Computed values

crystal; space group; functional; result
trigonal Hg2Zn4Se5Te; P3m1; Stillinger-Weber (force field); volume 25.2 Å³ per atom
Zn6S4SeTe; P3m1; DFT (LDA); formation energy -0.77 eV per atom